wurtzite aluminium nitride, Y-on-Al substitution complexed with a Ca-on-Al substitution, charge +1, spin 1, about Cs symmetry, nucleus: Ca with 5 N at 2.19 to 2.69 Å, part of the defect, 2.21 Å from the atom with the most spin; hybrid DFT (HSE06) (remark: the isotropic part lacks core polarization); isotropic ⁴³Ca hyperfine coupling a: -23.1 MHz; axial ⁴³Ca hyperfine coupling b (A∥ = a + 2b): -3.99 MHz
α-aluminum(III) oxide [R-3c], Ca-on-Al substitution complexed with a C-on-Al substitution, charge -3, spin 1/2, about C1 symmetry, nucleus: Ca with 6 O at 2.06 to 2.40 Å and 1 C at 2.75 Å, part of the defect, 2.75 Å from the atom with the most spin; hybrid DFT (HSE06) (remark: the isotropic part lacks core polarization); isotropic ⁴³Ca hyperfine coupling a: 0.59 MHz; axial ⁴³Ca hyperfine coupling b (A∥ = a + 2b): -0.13 MHz
monoclinic HfO2 [P21/c], Ca on Hf's site next to Zr on Hf's site, charge -1, spin 1/2, about C1 symmetry, nucleus: Ca with 7 O at 2.20 to 2.39 Å, part of the defect, 2.36 Å from the atom with the most spin; hybrid DFT (HSE06) (remark: this charge is never the stable one; the isotropic part lacks core polarization); isotropic ⁴³Ca hyperfine coupling a: -9.33 MHz; axial ⁴³Ca hyperfine coupling b (A∥ = a + 2b): -2.45 MHz
beta-gallium sesquioxide, N-on-O substitution complexed with a Ca-on-Ga substitution, charge +3, spin 1/2, on the O site with 3 Ga at a mean 1.91 Å and the Ga site with 6 O at a mean 2.00 Å, about C1 symmetry, nucleus: Ca with 5 O at 2.13 to 2.33 Å, part of the defect, 3.39 Å from the atom with the most spin; r²SCAN on HSE06 geometries (remark: the isotropic part lacks core polarization); isotropic ⁴³Ca hyperfine coupling a: -0.26 MHz; axial ⁴³Ca hyperfine coupling b (A∥ = a + 2b): -0.23 MHz
cubic Y2O3 [Ia-3], Ca on Y's site next to N on O's site, charge +2, spin 1, on the Y site with 6 O at a mean 2.28 Å, about C1 symmetry, nucleus: Ca with 5 O at 2.22 to 2.39 Å and 1 N at 2.45 Å, part of the defect, 2.45 Å from the atom with the most spin; r²SCAN on HSE06 geometries (remark: the isotropic part lacks core polarization); isotropic ⁴³Ca hyperfine coupling a: 1.86 MHz; axial ⁴³Ca hyperfine coupling b (A∥ = a + 2b): -0.81 MHz